{"compound": "Ga1 In1 O3", "space_group": "C2/m", "system": "at 2 GPa", "method": "DFT (PBEsol)", "cell parameter a [Å]": 11.18, "unit-cell parameter b [Å]": 3.136, "c lattice constant [Å]": 6.718, "ρ_calc [g/cm3]": 6.756, "average nearest-neighbor distance [Å]": 1.966, "minimum distance from In to its nearest neighbors [Å]": 2.059}
{"compound": "Mg1 O2 Zn1", "space_group": "R3m", "method": "DFT (PBEsol)", "cell parameter a [Å]": 3.234, "c lattice constant [Å]": 15.71, "ρ_calc [g/cm3]": 4.260, "average nearest-neighbor distance [Å]": 1.969}